First-principles data

At the r²SCAN-D4//ωB97X-D3(BJ) level, ion-pair production in the gas phase (e + TiFCl → TiF⁺ + Cl⁻ + e) (remark: not checked against measurements) shows a thermochemical threshold at 0 K of 8.55 eV.